First-principles data

Q: What does DD-RSH-CAM give for Sc_Zn in zinc-blende ZnTe?
A: The nearest-neighbour distance d_NN of Sc (neighbour: Te), charge +1 is 2.74 Å, the distance of the Sc atom from the lattice site, charge +1 is 0.10 Å, the nearest-neighbour distance d_NN of Sc (neighbour: Te), charge 0 is 2.78 Å, the distance of the Sc atom from the lattice site, charge 0 is 0.03 Å, the nearest-neighbour distance d_NN of Sc (neighbour: Zn), charge -1 is 2.69 Å and the distance of the Sc atom from the lattice site, charge -1 is 0.33 Å.